Calculated properties

zinc-blende BeS, Si at the Be position, 1 of 27 replaced | HSE (remark: doubtful: it includes the strain energy of another functional's geometry) | substitution energy 5.33 eV
hexagonal Sr₃MnN₃ in P6₃/m, B at the N position, 1 of 12 replaced | MACE-MPA-0 (machine-learned potential) | substitution energy 2.98 eV
Nb4AlSiC2 in P-6m2, In substituting for Si, 1 in 4 | LDA (remark: doubtful: it includes the strain energy of another functional's geometry) | substitution energy 1.19 eV
Mg3ZnSi2O8 in P-3m1, Ga substituting for Si, 1 in 6 | GGA-PBEsol | substitution energy 5.30 eV
tetragonal Ti₃ZnAl₂ in P4/mmm, Pb at the Al position, 1 of 18 replaced | HSE | substitution energy 1.05 eV
MgB4 in Pnma, Cd substituting for B (4-fold site), 1 in 32 | GGA-PBEsol | substitution energy 5.27 eV
orthorhombic CdSnPAs in I2₁2₁2₁, Si at the As position, 1 of 10 replaced | HSE (remark: doubtful) | substitution energy 1.86 eV
trigonal MoP in P3m1, Au at the Mo position, 1 of 18 replaced | r²SCAN+SOC (remark: doubtful: it includes the strain energy of another functional's geometry) | substitution energy 3.62 eV
GeSi5 in Pm, As substituting for Ge, 1 in 8 | GGA-PBEsol (remark: doubtful) | substitution energy 0.36 eV
TaMo7 in R-3m, V substituting for Mo (site 2 of 4), 1 in 28 | r²SCAN | substitution energy -0.34 eV
monoclinic Sc₂GeTe₄ in C2/m, Al at the Ge position, 1 of 5 replaced | mBEEF (remark: doubtful: it includes the strain energy of another functional's geometry) | substitution energy -0.16 eV
Hf3ZrCo2 in Pmc21, Rh substituting for Co (next to 5 Hf and 2 Zr), 1 in 8 | optB88-vdW (remark: doubtful: it includes the strain energy of another functional's geometry) | substitution energy -0.79 eV
trigonal TaSn₂S₄Se₂ in P3̄m1, Ga at the Sn position, 1 of 8 replaced | MS-B86bl (remark: doubtful: it includes the strain energy of another functional's geometry) | substitution energy 0.26 eV
KBa3Ru2O9 in P-3m1, C substituting for O (5-fold site), 1 in 18 | HSE (remark: not the ground state; doubtful: it includes the strain energy of another functional's geometry) | substitution energy 4.37 eV
BaRh2Sb in R-3m, Ge substituting for Sb, 1 in 8 | r²SCAN | substitution energy 0.34 eV
tetragonal MgHgSn₂P₄ in I4̄, Ge at the P position, 1 of 16 replaced | r²SCAN | substitution energy 1.38 eV
WO3 in Pbcm, S substituting for O (site 1 of 3), 1 in 24 | HSE | substitution energy 3.92 eV
Zn7S4Se3 in R3, Br substituting for Se, 1 in 6 | AM05 (remark: doubtful: it includes the strain energy of another functional's geometry) | substitution energy 1.76 eV
C15 TiCo₂, Y at the Ti position, 1 of 8 replaced | r²SCAN | substitution energy 0.92 eV
monoclinic Zr₅C₄N in C2/m, O at the C position (site 2 of 2), 1 of 12 replaced | HSE | substitution energy -4.12 eV
orthorhombic Al₃As₂Sb in Pmn2₁, Si at the Al position (next to 4 As), 1 of 12 replaced | r²SCAN (remark: doubtful) | substitution energy 2.17 eV
Ta4InC2P in P-6m2, Nb substituting for Ta (site 1 of 2), 1 in 16 | GGA-PBEsol | substitution energy -0.16 eV
NbAs in I41md, Pt substituting for As, 1 in 18 | r²SCAN (remark: doubtful) | substitution energy 2.55 eV
orthorhombic CsNaTiO₃ in Cmcm, H at the O position (6-fold site), 1 of 18 replaced | GGA-PBEsol | substitution energy 5.33 eV